Computed values

[HSE06] CaAcAsH2 (Cmcm, no. 63): computed least direct gap = 1.27 eV, computed band gap with spin-orbit coupling = 0.93 eV, computed least direct gap with spin-orbit coupling = 1.26 eV
[r²SCAN+rVV10] Ba2AuSe (Cmcm): mean Bader basin volume (Ba) = 29.4 Å³, mean Bader basin volume (Au) = 38.0 Å³, mean Bader basin volume (Se) = 42.6 Å³
[r²SCAN+rVV10] CeZrSe4 (C2/m, no. 12): electron mass (along b) = 6.9 m_e, electron mass (at 6° from c) = 21 m_e
[r2SCAN] Fe5Rh (Cmmm, no. 65): elastic constant (C44) = 117 GPa, elastic constant (C55) = 89.4 GPa, elastic constant (C66) = 49.8 GPa